Relaxed structures from a DFT study of Ag on Ge's site at the Lomer edge dislocation in Ge (Fd-3m)

They can include metastable forms and reference structures, such as a clean host or a free molecule. Learned potentials proposed many of the starting structures, and made any amorphous part.

The defect in the dipole's cell (AgGe559, charge -1, net moment 0.1 μB), relaxed in r2SCAN:
560
Lattice="19.962 -20.1924 -2.0262 19.9653 20.1924 1.9898 0 0 16.0607" pbc="T T T"
Ge 30.611 -4.808 -0.16
Ge 26.408 -4.942 -0.055
Ge 34.81 -4.944 -0.054
Ge 27.764 -0.547 -0.078
Ge 33.463 -0.544 -0.07
Ge 20.052 -18.034 -0.016
Ge 22.154 -16.592 -0.02
Ge 18.183 -16.536 -0.009
Ge 20.496 -12.268 -0.019
Ge 24.501 -12.274 -0.024
Ge 16.591 -12.212 -0.015
Ge 12.658 -12.09 -0.012
Ge 26.565 -10.85 -0.027
Ge 10.645 -10.766 -0.009
Ge 14.665 -10.767 -0.015
Ge 18.564 -10.793 -0.019
Ge 22.503 -10.816 -0.025
Ge 8.644 -6.775 -0.007
Ge 12.639 -6.775 -0.012
Ge 16.517 -6.61 -0.017
Ge 20.396 -6.488 -0.024
Ge 24.437 -6.44 -0.032
Ge 28.57 -6.313 -0.026
Ge 32.649 -6.314 -0.02
Ge 10.642 -5.478 -0.009
Ge 6.78 -5.268 -0.005
Ge 14.506 -5.267 -0.014
Ge 18.355 -5.056 -0.022
Ge 22.337 -5.028 -0.03
Ge 9.397 -1.313 -0.008
Ge 11.889 -1.313 -0.011
Ge 5.639 -0.822 -0.001
Ge 15.645 -0.821 -0.018
Ge 1.612 -0.743 0.002
Ge 19.676 -0.743 -0.022
Ge 23.718 -0.685 -0.03
Ge 37.502 -0.681 -0.036
Ge 30.614 -3.253 1.888
Ge 28.241 -1.952 1.938
Ge 32.979 -1.952 1.942
Ge 19.678 -19.444 1.99
Ge 22.336 -15.159 1.988
Ge 18.366 -15.125 1.997
Ge 20.401 -13.692 1.99
Ge 24.423 -13.739 1.984
Ge 16.52 -13.583 1.993
Ge 10.642 -9.43 1.998
Ge 14.662 -9.428 1.994
Ge 18.563 -9.398 1.989
Ge 22.506 -9.363 1.982
Ge 26.567 -9.352 1.984
Ge 30.609 -9.333 1.978
Ge 8.629 -8.106 2.001
Ge 12.658 -8.106 1.996
Ge 16.59 -7.981 1.991
Ge 20.492 -7.916 1.984
Ge 24.506 -7.912 1.976
Ge 28.572 -7.836 1.972
Ge 10.642 -4.176 1.998
Ge 6.867 -3.905 2.002
Ge 14.417 -3.906 1.994
Ge 18.169 -3.638 1.985
Ge 22.157 -3.594 1.977
Ge 26.279 -3.49 1.963
Ge 34.94 -3.491 1.965
Ge 8.87 -2.601 1.999
Ge 12.415 -2.602 1.997
Ge 5.189 -2.22 2.005
Ge 16.096 -2.218 1.989
Ge 20.05 -2.152 1.984
Ge 24.078 -2.107 1.976
Ge 37.141 -2.106 1.968
Ge 8.276 1.971 2.003
Ge 13.012 1.971 1.994
Ge 4.109 2.113 2.007
Ge 17.181 2.113 1.99
Ge 21.203 2.155 1.985
Ge 25.135 2.233 1.986
Ge 36.087 2.236 1.984
Ge 28.84 2.593 1.961
Ge 32.384 2.592 1.968
Ge 10.642 3.242 1.998
Ge 6.304 3.496 2.002
Ge 14.983 3.496 1.995
Ge 19.1 3.6 1.992
Ge 23.074 3.654 1.994
Ge 26.837 3.899 1.981
Ge 34.387 3.9 1.977
Ge 30.612 4.169 1.976
Ge 8.621 7.83 1.999
Ge 12.67 7.829 1.997
Ge 16.752 7.917 1.996
Ge 20.757 7.924 1.991
Ge 24.662 7.979 1.984
Ge 28.594 8.102 1.981
Ge 10.645 9.339 1.994
Ge 14.687 9.341 1.998
Ge 18.749 9.374 1.995
Ge 22.69 9.399 1.988
Ge 26.59 9.424 1.986
Ge 24.733 13.583 1.987
Ge 20.856 13.703 1.993
Ge 16.818 13.751 1.994
Ge 22.897 15.134 1.99
Ge 18.917 15.162 1.99
Ge 30.609 -4.768 3.949
Ge 20.045 -18.039 3.999
Ge 22.148 -16.595 3.994
Ge 18.17 -16.548 3.999
Ge 20.498 -12.264 3.996
Ge 24.499 -12.276 3.994
Ge 16.59 -12.212 4.001
Ge 12.657 -12.091 4.004
Ge 26.565 -10.852 3.991
Ge 10.645 -10.766 4.006
Ge 14.664 -10.768 4.001
Ge 18.563 -10.792 3.997
Ge 22.505 -10.814 3.991
Ge 8.643 -6.775 4.009
Ge 12.64 -6.774 4.003
Ge 16.519 -6.609 3.998
Ge 20.399 -6.487 3.991
Ge 24.436 -6.446 3.984
Ge 28.563 -6.307 3.974
Ge 32.656 -6.308 3.976
Ge 10.642 -5.477 4.006
Ge 6.778 -5.267 4.01
Ge 14.508 -5.267 4.001
Ge 18.358 -5.055 3.993
Ge 22.341 -5.028 3.987
Ge 26.407 -4.948 3.978
Ge 34.81 -4.949 3.977
Ge 9.396 -1.313 4.007
Ge 11.889 -1.313 4.005
Ge 5.634 -0.823 4.013
Ge 15.65 -0.822 3.997
Ge 1.602 -0.746 4.016
Ge 19.685 -0.745 3.992
Ge 23.732 -0.693 3.986
Ge 37.488 -0.693 3.979
Ge 27.836 -0.559 3.969
Ge 33.386 -0.559 3.974
Ge 7.863 0.554 4.01
Ge 13.422 0.555 4.001
Ge 3.758 0.693 4.015
Ge 17.529 0.694 3.997
Ge 21.576 0.747 3.993
Ge 25.607 0.829 3.985
Ge 35.616 0.829 3.981
Ge 29.365 1.315 3.979
Ge 31.859 1.314 3.984
Ge 10.645 4.777 4.007
Ge 6.437 4.958 4.01
Ge 14.853 4.958 4.003
Ge 18.917 5.033 3.999
Ge 22.888 5.065 3.999
Ge 26.747 5.264 3.986
Ge 34.474 5.264 3.984
Ge 30.611 5.471 3.984
Ge 8.593 6.31 4.006
Ge 12.695 6.309 4.004
Ge 16.828 6.452 4.004
Ge 20.854 6.499 4.002
Ge 24.736 6.608 3.993
Ge 28.615 6.771 3.99
Ge 32.609 6.771 3.985
Ge 14.687 10.838 4.011
Ge 18.748 10.828 4.002
Ge 22.689 10.795 3.996
Ge 26.588 10.765 3.993
Ge 24.663 12.211 3.995
Ge 16.748 12.278 3.999
Ge 20.761 12.274 3.999
Ge 12.683 12.353 4.001
Ge 19.095 16.597 3.999
Ge 23.08 16.553 3.998
Ge 21.202 18.039 3.997
Ge 19.678 -19.445 6.007
Ge 22.332 -15.163 6.002
Ge 18.365 -15.126 6.002
Ge 20.399 -13.693 6
Ge 24.419 -13.745 5.998
Ge 16.519 -13.583 6.008
Ge 10.643 -9.429 6.013
Ge 14.663 -9.426 6.008
Ge 18.565 -9.397 6.005
Ge 22.507 -9.363 5.998
Ge 26.574 -9.341 5.994
Ge 30.608 -9.331 5.994
Ge 8.629 -8.106 6.016
Ge 12.658 -8.105 6.011
Ge 16.591 -7.98 6.005
Ge 20.493 -7.915 6
Ge 24.506 -7.911 5.996
Ge 28.585 -7.818 5.993
Ge 10.642 -4.176 6.013
Ge 6.867 -3.905 6.017
Ge 14.419 -3.905 6.009
Ge 18.172 -3.638 6.001
Ge 22.161 -3.596 5.996
Ge 26.279 -3.493 5.993
Ge 34.941 -3.495 5.994
Ge 30.612 -3.243 5.992
Ge 8.869 -2.601 6.015
Ge 12.415 -2.602 6.012
Ge 5.188 -2.221 6.021
Ge 16.098 -2.219 6.005
Ge 20.053 -2.153 6.001
Ge 24.08 -2.107 5.998
Ge 37.139 -2.108 5.99
Ge 28.246 -1.961 5.992
Ge 32.974 -1.962 5.996
Ge 8.274 1.97 6.017
Ge 13.014 1.97 6.009
Ge 4.104 2.111 6.022
Ge 17.184 2.112 6.004
Ge 21.209 2.152 6
Ge 25.158 2.219 5.996
Ge 36.063 2.219 5.993
Ge 28.839 2.598 5.991
Ge 32.384 2.597 5.998
Ge 10.642 3.239 6.013
Ge 6.301 3.495 6.017
Ge 14.986 3.494 6.01
Ge 19.105 3.597 6.006
Ge 23.086 3.643 6.003
Ge 26.839 3.905 5.997
Ge 34.384 3.905 5.993
Ge 30.612 4.173 5.995
Ge 8.621 7.828 6.015
Ge 12.67 7.827 6.014
Ge 16.754 7.916 6.014
Ge 20.756 7.927 6.006
Ge 24.663 7.98 6
Ge 28.596 8.101 5.997
Ge 10.645 9.337 6.011
Ge 14.687 9.339 6.015
Ge 18.748 9.376 6.009
Ge 22.691 9.4 6.004
Ge 26.591 9.424 6.001
Ge 24.731 13.583 6.002
Ge 16.82 13.744 6.009
Ge 20.853 13.703 6.007
Ge 22.893 15.134 6.005
Ge 18.912 15.162 6.006
Ge 20.049 -18.038 8.016
Ge 22.15 -16.594 8.01
Ge 18.181 -16.537 8.007
Ge 20.495 -12.268 8.01
Ge 24.499 -12.276 8.001
Ge 16.591 -12.212 8.016
Ge 12.658 -12.09 8.019
Ge 26.564 -10.853 7.998
Ge 10.644 -10.767 8.021
Ge 14.664 -10.767 8.015
Ge 18.563 -10.792 8.012
Ge 22.503 -10.816 8.006
Ge 8.644 -6.775 8.024
Ge 12.64 -6.774 8.018
Ge 16.52 -6.609 8.013
Ge 20.4 -6.487 8.007
Ge 24.436 -6.446 8.005
Ge 28.563 -6.307 8.011
Ge 32.656 -6.309 8.013
Ge 10.642 -5.478 8.021
Ge 6.778 -5.268 8.025
Ge 14.508 -5.267 8.017
Ge 18.359 -5.056 8.01
Ge 22.342 -5.028 8.007
Ge 26.407 -4.947 8.01
Ge 34.81 -4.95 8.01
Ge 30.61 -4.768 8.034
Ge 9.396 -1.313 8.022
Ge 11.889 -1.313 8.02
Ge 5.634 -0.823 8.029
Ge 15.65 -0.822 8.012
Ge 1.602 -0.747 8.032
Ge 19.686 -0.745 8.009
Ge 23.731 -0.692 8.008
Ge 37.488 -0.694 8.002
Ge 27.837 -0.559 8.014
Ge 33.385 -0.56 8.02
Ge 7.862 0.554 8.025
Ge 13.422 0.555 8.017
Ge 3.758 0.693 8.03
Ge 17.528 0.694 8.012
Ge 21.575 0.748 8.01
Ge 25.608 0.829 8.008
Ge 35.615 0.828 8.004
Ge 29.364 1.315 8.005
Ge 31.859 1.314 8.011
Ge 10.644 4.775 8.02
Ge 6.435 4.957 8.024
Ge 14.854 4.957 8.017
Ge 18.92 5.03 8.013
Ge 22.889 5.065 8.005
Ge 26.747 5.263 8.006
Ge 34.474 5.264 8.004
Ge 30.611 5.47 8.006
Ge 8.593 6.307 8.021
Ge 12.695 6.307 8.019
Ge 16.831 6.447 8.016
Ge 20.854 6.498 8.011
Ge 24.736 6.608 8.007
Ge 28.615 6.77 8.006
Ge 32.608 6.771 8.001
Ge 14.681 10.85 8.02
Ge 18.747 10.827 8.018
Ge 22.688 10.795 8.011
Ge 26.588 10.765 8.008
Ge 24.662 12.211 8.01
Ge 16.747 12.279 8.019
Ge 20.759 12.275 8.015
Ge 12.669 12.373 8.02
Ge 19.093 16.594 8.017
Ge 23.079 16.552 8.014
Ge 21.199 18.038 8.014
Ge 19.686 -19.445 10.023
Ge 22.336 -15.159 10.017
Ge 18.365 -15.127 10.021
Ge 20.399 -13.694 10.017
Ge 24.423 -13.739 10.011
Ge 16.52 -13.584 10.023
Ge 10.643 -9.43 10.028
Ge 14.662 -9.426 10.023
Ge 18.564 -9.397 10.019
Ge 22.505 -9.363 10.013
Ge 26.566 -9.354 10.003
Ge 30.608 -9.334 10.01
Ge 8.628 -8.107 10.031
Ge 12.657 -8.106 10.025
Ge 16.589 -7.981 10.02
Ge 20.491 -7.916 10.016
Ge 24.505 -7.913 10.015
Ge 28.57 -7.84 10.011
Ge 10.643 -4.176 10.029
Ge 6.867 -3.906 10.032
Ge 14.419 -3.905 10.024
Ge 18.17 -3.638 10.016
Ge 22.16 -3.593 10.014
Ge 26.28 -3.49 10.023
Ge 34.941 -3.492 10.025
Ge 8.87 -2.601 10.03
Ge 12.415 -2.602 10.028
Ge 5.189 -2.22 10.037
Ge 16.096 -2.218 10.021
Ge 20.051 -2.152 10.018
Ge 24.078 -2.105 10.021
Ge 37.14 -2.108 10.013
Ge 28.242 -1.952 10.046
Ge 8.274 1.97 10.032
Ge 13.012 1.971 10.024
Ge 4.107 2.112 10.037
Ge 17.181 2.113 10.019
Ge 21.203 2.156 10.016
Ge 25.136 2.234 10.006
Ge 36.085 2.234 10.003
Ge 28.84 2.592 10.022
Ge 32.383 2.592 10.029
Ge 10.641 3.239 10.028
Ge 6.302 3.495 10.031
Ge 14.983 3.494 10.024
Ge 19.1 3.598 10.021
Ge 23.075 3.654 10.011
Ge 26.838 3.9 10.014
Ge 34.386 3.9 10.009
Ge 30.612 4.169 10.015
Ge 8.62 7.828 10.027
Ge 12.67 7.827 10.025
Ge 16.754 7.915 10.021
Ge 20.758 7.923 10.02
Ge 24.662 7.978 10.015
Ge 28.595 8.101 10.013
Ge 10.645 9.337 10.028
Ge 14.687 9.339 10.023
Ge 18.749 9.374 10.024
Ge 22.69 9.398 10.018
Ge 26.589 9.423 10.015
Ge 24.732 13.583 10.017
Ge 16.82 13.744 10.03
Ge 20.854 13.703 10.024
Ge 22.894 15.134 10.022
Ge 18.912 15.162 10.027
Ge 30.612 -3.255 10.095
Ge 32.978 -1.954 10.051
Ge 20.052 -18.034 12.03
Ge 22.154 -16.592 12.024
Ge 18.178 -16.541 12.028
Ge 20.496 -12.268 12.025
Ge 24.501 -12.274 12.019
Ge 16.591 -12.212 12.031
Ge 12.659 -12.09 12.033
Ge 26.564 -10.85 12.016
Ge 10.644 -10.767 12.036
Ge 14.665 -10.767 12.03
Ge 18.563 -10.793 12.027
Ge 22.502 -10.817 12.021
Ge 8.644 -6.776 12.038
Ge 12.639 -6.774 12.033
Ge 16.517 -6.609 12.028
Ge 20.396 -6.487 12.021
Ge 24.437 -6.44 12.019
Ge 28.57 -6.314 12.005
Ge 32.648 -6.312 12.013
Ge 10.641 -5.478 12.036
Ge 6.779 -5.268 12.041
Ge 14.506 -5.267 12.032
Ge 18.355 -5.056 12.025
Ge 22.337 -5.029 12.024
Ge 26.407 -4.943 12.041
Ge 34.809 -4.943 12.043
Ge 9.396 -1.313 12.037
Ge 11.888 -1.313 12.035
Ge 5.639 -0.823 12.044
Ge 15.645 -0.821 12.027
Ge 1.611 -0.744 12.047
Ge 19.676 -0.742 12.023
Ge 23.718 -0.68 12.024
Ge 37.501 -0.685 12.019
Ge 7.865 0.555 12.04
Ge 13.419 0.555 12.031
Ge 3.764 0.694 12.045
Ge 17.522 0.695 12.027
Ge 21.565 0.749 12.024
Ge 35.638 0.85 12.002
Ge 25.585 0.852 12.007
Ge 29.358 1.283 12.023
Ge 31.865 1.282 12.027
Ge 10.644 4.776 12.035
Ge 6.437 4.959 12.039
Ge 14.852 4.958 12.031
Ge 18.916 5.033 12.028
Ge 22.888 5.063 12.024
Ge 26.745 5.261 12.021
Ge 34.475 5.262 12.018
Ge 30.611 5.474 12.019
Ge 8.593 6.31 12.036
Ge 12.695 6.309 12.034
Ge 16.827 6.451 12.031
Ge 20.854 6.497 12.028
Ge 24.735 6.606 12.023
Ge 28.612 6.77 12.021
Ge 32.61 6.771 12.015
Ge 14.687 10.839 12.03
Ge 18.748 10.826 12.033
Ge 22.689 10.793 12.025
Ge 26.588 10.764 12.022
Ge 24.662 12.21 12.025
Ge 16.748 12.277 12.039
Ge 20.76 12.274 12.03
Ge 12.681 12.355 12.041
Ge 19.096 16.597 12.036
Ge 23.081 16.552 12.03
Ge 21.203 18.038 12.031
Ge 30.604 -4.809 12.143
Ge 27.762 -0.545 12.058
Ge 33.458 -0.547 12.066
Ge 19.689 -19.443 14.037
Ge 22.338 -15.158 14.033
Ge 18.366 -15.127 14.037
Ge 20.4 -13.694 14.033
Ge 24.424 -13.739 14.029
Ge 16.52 -13.584 14.038
Ge 10.642 -9.43 14.043
Ge 14.662 -9.427 14.038
Ge 18.564 -9.397 14.034
Ge 22.505 -9.364 14.028
Ge 26.569 -9.35 14.024
Ge 30.608 -9.326 14.024
Ge 8.628 -8.107 14.047
Ge 12.657 -8.106 14.041
Ge 16.59 -7.981 14.036
Ge 20.492 -7.916 14.03
Ge 24.504 -7.914 14.025
Ge 28.568 -7.829 14.022
Ge 10.642 -4.176 14.044
Ge 6.871 -3.906 14.047
Ge 14.414 -3.906 14.039
Ge 18.158 -3.638 14.031
Ge 22.132 -3.589 14.026
Ge 26.252 -3.43 14.022
Ge 34.968 -3.43 14.027
Ag 30.612 -3.048 14.021
Ge 8.871 -2.601 14.045
Ge 12.414 -2.603 14.042
Ge 16.089 -2.218 14.035
Ge 20.033 -2.152 14.031
Ge 24.046 -2.112 14.027
Ge 37.172 -2.113 14.023
Ge 28.245 -1.971 14.019
Ge 32.976 -1.968 14.031
Ge 8.276 1.972 14.047
Ge 13.012 1.972 14.039
Ge 17.179 2.114 14.034
Ge 21.201 2.157 14.031
Ge 25.139 2.228 14.028
Ge 36.083 2.228 14.023
Ge 28.845 2.593 14.023
Ge 32.379 2.592 14.029
Ge 10.642 3.241 14.043
Ge 6.304 3.496 14.047
Ge 14.982 3.496 14.04
Ge 19.099 3.599 14.037
Ge 23.078 3.65 14.033
Ge 26.839 3.896 14.028
Ge 34.384 3.896 14.023
Ge 30.612 4.172 14.026
Ge 8.621 7.829 14.043
Ge 12.67 7.829 14.041
Ge 16.752 7.917 14.039
Ge 20.757 7.923 14.036
Ge 24.661 7.979 14.029
Ge 28.594 8.101 14.027
Ge 10.645 9.339 14.046
Ge 14.686 9.341 14.041
Ge 18.749 9.374 14.04
Ge 22.689 9.399 14.034
Ge 26.589 9.423 14.031
Ge 24.733 13.582 14.032
Ge 20.856 13.702 14.038
Ge 16.817 13.75 14.046
Ge 22.896 15.134 14.037
Ge 18.916 15.162 14.044
Ge 5.196 -2.22 14.052
Ge 4.109 2.113 14.052
Ge 13.419 0.556 16.047
Ge 17.523 0.695 16.042
Ge 21.567 0.748 16.039
Ge 25.584 0.849 16.049
Ge 35.639 0.854 16.045
Ge 29.36 1.281 16.025
Ge 31.867 1.282 16.029
Ge 14.852 4.958 16.047
Ge 18.915 5.034 16.043
Ge 22.888 5.063 16.04
Ge 26.745 5.261 16.032
Ge 34.475 5.262 16.03
Ge 30.611 5.474 16.032
Ge 12.695 6.31 16.05
Ge 16.826 6.452 16.048
Ge 20.854 6.497 16.045
Ge 24.735 6.607 16.038
Ge 28.612 6.77 16.036
Ge 32.61 6.771 16.031
Ge 18.748 10.827 16.048
Ge 22.689 10.794 16.041
Ge 26.588 10.764 16.038
Ge 24.663 12.211 16.041
Ge 16.748 12.277 16.05
Ge 20.76 12.274 16.045
Ge 19.122 16.602 16.048
Ge 23.092 16.553 16.044
Ge 21.22 18.039 16.045
Ge 7.866 0.556 16.056
Ge 3.765 0.695 16.061
Ge 10.645 4.778 16.051
Ge 6.438 4.959 16.055
Ge 8.593 6.311 16.052
Ge 14.685 10.842 16.05
Ge 12.685 12.364 16.052
